Simulation summary

(0001) surface of β-Si3N4 with NH2 and NH coverages of 6.0 and 6.0 nm⁻², C atom (bonded to H, O and 2 C; one of 4 alike) of intact adsorbed Hf(OiPr)4, adsorbed at a surface density of 0.67 × 10¹⁴ per cm² by r²SCAN ΔSCF on r²SCAN+rVV10 geometries (remark: not checked against measurements) => core-level C 1s binding-energy shift (relative to C bonded to H, O and 2 C in gaseous Hf(OiPr)4) -1.30 eV, initial-state part of the C 1s shift (relative to C bonded to H, O and 2 C in gaseous Hf(OiPr)4) -0.46 eV, final-state (screening) part of the C 1s shift (relative to C bonded to H, O and 2 C in gaseous Hf(OiPr)4) -0.84 eV
Cl2-induced oxidation in water of the In–As linkage in an In(OH)2(H2O)–AsH2 cluster representing InAs, multistep oxidation in 1 M etchant with 3 extra explicit solvent waters by ωB97M-V/SMD//B3LYP-D4 (remark: this method missed its lab check; the metal has fewer neighbors than in many solids, so may react far more easily than its film; the metal may hold too few waters; ωB97M-V's barriers on metals are below measured ones) => gas-phase electronic term ΔE‡_gas of the Gibbs energy of activation at 25 °C -121.6 kJ mol⁻¹, continuum solvation correction ΔΔG_solv to the free-energy barrier at 25 °C 76.9 kJ mol⁻¹, ΔZPE term of the free-energy barrier ΔG‡ at 25 °C 13.4 kJ mol⁻¹, thermal enthalpy contribution to ΔG‡ at 25 °C -5.6 kJ mol⁻¹, entropic contribution (−TΔS‡) to the Gibbs free energy of activation at 25 °C 68.0 kJ mol⁻¹
amorphous InGaZnO4 cooled from the melt at 270 K/ps, O atom (bonded to 2 In, 1 Ga and 1 Zn; 2.97 Å from the defect) at an O vacancy holding one H (charge +1; as H on metal; the missing O was bonded to 2 In and 2 Zn; nearest metals Zn at 2.0 Å, Zn at 2.0 Å, In at 2.1 Å, Zn at 3.2 Å and Ga at 3.3 Å) by HSE06 on r²SCAN geometries (remark: such values missed their lab check; a learned potential made the glass; includes a lasting rearrangement of the glass) => ¹⁷O quadrupolar coupling constant C_Q 3.27 MHz
gas-phase reaction MoO2Cl2(PH3) → MoO2Cl2 + PH3 by r²SCAN-D4//PBE0-D3(BJ) (remark: this method missed its lab check) => bond strength as the dissociation enthalpy at T = 298 K 19.2 kJ mol⁻¹
model structure 3 for the SiO2-on-Si(001) system, O atom (bonded to 2 Si at 1.56 to 1.68 Å with an angle of 140°; 1.6 Å from the defect's centre; 2.9 Å into the amorphous SiO2 from the interface) at a Si dangling bond (backed by three O) (charge +1; 3.3 Å into the amorphous SiO2 from the interface) in a stack by HSE06 (remark: one small model of the interface) => IAO atomic charge of oxygen in the electronic ground state -0.88 e
amorphous HfO2 film surface with an areal OH density of 6.7/nm², reaction O-H* + HfCp(NMe2)3 → O-Hf(C5H5)(NMe2)2* + HNMe2 (HfCp(NMe2)3 = (cyclopentadienyl)tris(dimethylamido)hafnium) at a full inhibitor layer of butanethiol (bound by BuSH + OH* → C4H9S* + H2O; 3.3 per nm²), 1.19 nm² supercell by rev-vdW-DF2//r²SCAN+rVV10 (remark: not checked against measurements; one patch of a glass that a learned potential made) => saddle-point energy relative to the isolated reactants 0.73 eV, activation energy E_a referenced to the adsorbed state 1.46 eV, shift of the transition-state energy by the inhibitor, inhibited less uninhibited surface, each at its best site 2.14 eV, energy of the adsorbed products relative to the separated reactants 0.29 eV, reaction energy to the fully separated products, referenced to the separated reactants 0.23 eV
Si(100)-2×1 with the dangling bond of every dimer atom saturated by one Br, etch step (*Si)2(*SiBr)SiBr + HCl(g) → (*Si)2SiBrCl + *SiHBr (HCl breaking the Si-Si dimer bond), 1.18 nm² surface cell by r²SCAN+rVV10 => Δμ_z per cell (TS − initial surface, z pointing out of the surface) -0.12 e Å, Hirshfeld charge of the reacting Cl in the TS -0.20 e, Hirshfeld charge of the reacting H in the TS -0.05 e, change in surface-normal dipole per cell with products adsorbed vs. the pre-reaction surface (outward positive) 0.00 e Å
gaseous Pb(OH)2, name: dihydroxolead by ωB97M-V without VV10//ωB97X-D3(BJ) => dipole moment 3.61 D
the gas-phase dissociative ionization e⁻ + InMe(dmae) → In(dmae) + CH3⁺ + 2 e⁻, dmae: 2-dimethylaminoethoxo by B2GP-PLYP-D3(BJ)//ωB97X-D3(BJ) (remark: not checked against measurements) => minimum energy thermochemically required for the reaction at 0 K 10.43 eV
Mo/N-terminated β-Mo2N(001) with adsorbed MoCl4 by detailed balance with unit sticking on r²SCAN+rVV10//rev-vdW-DF2 (remark: the same calculation in rev-vdW-DF2 missed its lab check on binding energies; may include the slab's own magnetism) => log10 of the rate constant for desorption in s⁻¹ at 200 °C -49.1, log10 of the rate constant for desorption in s⁻¹ at 300 °C -37.3, log10 of the rate constant for desorption in s⁻¹ at 400 °C -29.0
missing O atom near the interface of amorphous Al2O3 with amorphous InGaZnO4, a-InGaZnO4 side, 6.4 Å from interface 1, local coordination 2 In + 2 Zn by HISS (remark: one site in one model; one charge is only metastable; the glass itself may hold the carrier; the defect moves or rebonds away from this site; not converged with the cell's size; a lower structure may be missing; the same calculation in HSE06 missed its lab check) => E(+2/+1) − E_V, with E_V of amorphous InGaZnO4 4.22 eV
an O vacancy near the interface of amorphous SiO2 on amorphous InGaZnO4 (model 2), 5.7 Å into the amorphous SiO2 from interface 2, at a site bonded to 2 Si by HISS (remark: one site in one model; shallow levels aren't counted) => thermodynamically stable charge state with E_F at the valence band maximum of amorphous InGaZnO4 2 e, defect charge state with the Fermi level at the conduction band edge of amorphous InGaZnO4 0.00 e
hydroxylated (101) surface of α-cristobalite SiO2, 4.9 OH nm⁻², all single silanols, reaction O-SiMe2(NMe2)* + O3 → O-SiMe(NMe2)(CH2-OOOH)* (oxidant's insertion; following O-H* + SiMe2(NMe2)2 → O-SiMe2(NMe2)* + HNMe2; the grafted Si is bonded to one O of the surface), 1.63 nm² surface cell by HSE06-D3(BJ)//r²SCAN+rVV10 (remark: not checked against measurements; an electron probably moves on adsorption; the surface has already gained unpaired spins) => reactant adsorption energy (negative if bound) -0.21 eV
clean tungsten (110) surface, reaction Mo(CO)6 → Mo(CO)5* + CO* at a full inhibitor layer of 1,2,4-triazole (bound by triazole → C2H3N3*; 2.7 per nm²), less one molecule per cell,, 1.48 nm² supercell, gas pressure 10 Pa by transition-state theory on rev-vdW-DF2//r²SCAN+rVV10 (remark: not checked against measurements; an unconfirmed saddle; the product can fall back, so it assumes a further step that takes 1 s; with estimated vibrations) => log₁₀ of the net reaction rate per surface site (s⁻¹) at 150 °C, side reactions ignored -7.6, log₁₀ of the net reaction rate per surface site (s⁻¹) at 250 °C, side reactions ignored -6.2, log₁₀ of the net reaction rate per surface site (s⁻¹) at 350 °C, side reactions ignored -5.2
Ru(0001) slab with H adatoms in threefold fcc sites at full monolayer coverage, C atom (bonded to H and 2 N; C-N 1.33 to 1.35 Å) of intact adsorbed 1,2,4-triazole, adsorbed at a surface density of 0.99 × 10¹⁴ per cm² by r²SCAN ΔSCF on r²SCAN+rVV10 geometries (remark: not checked against measurements) => core-level C 1s binding-energy shift (relative to C bonded to H and 2 N in gaseous triazole, 1.32 and 1.36 Å from its heavy neighbours, after adding the adsorbate-free surface's work function) -1.17 eV, initial-state part of the C 1s shift (relative to C bonded to H and 2 N in gaseous triazole, 1.32 and 1.36 Å from its heavy neighbours, after adding the adsorbate-free surface's work function) 1.33 eV, final-state (screening) part of the C 1s shift (relative to C bonded to H and 2 N in gaseous triazole, 1.32 and 1.36 Å from its heavy neighbours, after adding the adsorbate-free surface's work function) -2.50 eV
the gas-phase reaction WF6 + Si(CH3)(OSiH3)3 → W(CH3)F5 + SiF(OSiH3)3, second reactant: a molecular model of a methyl; surface modeled: a low-k organosilicate by ωB97M-V//ωB97X-D3(BJ) => Eckart-barrier tunneling enhancement factor at the highest saddle point at 100 °C 1, Eckart-barrier tunneling enhancement factor at the highest saddle point at 200 °C 1, Eckart-barrier tunneling enhancement factor at the highest saddle point at 300 °C 1, Eckart-barrier tunneling enhancement factor at the highest saddle point at 400 °C 1